r2SCAN gives LiSrTa2O6(OH) (Ama2) a density ρ of 6.56 g/cm^3.